Simulation summary

Task: estimate the rev-vdW-DF2 result for 2L WS₂ (R-type, AbA BcB → AbA CaC sliding) (under a vertical pressure of 0.5 GPa, sites lettered from the bottom, anions in capitals) (remark: not checked against measurements).
Answer: interlayer shear strength 583 MPa